| crystal | space group | functional | softest optical mode frequency at q = 0 (negative if unstable) [cm-1] |
|---|---|---|---|
| Ti3HfCN3 | R3m | PET-MAD-S 1.6 (machine-learned potential) | 114.4 |